crystal & symmetry & theory & cell volume per atom [Å^3/atom] \\
\hline
NaCuPt2O6 & Cmmm & r2SCAN meta-GGA & 11 \\
P$_{4}$S$_{3}$Br$_{2}$ & #31 & r2SCAN+D4 & 28 \\